Simulation summary

When Ti5Sr4Si4O22 (#12) is calculated with hybrid DFT (HSE06), the electronic permittivity is 3.71, the refractive index is 1.93, the birefringence is 0.154, the reflectance below the gap is 0.100 and the electronic polarisability is 48.3 Å³ per formula unit.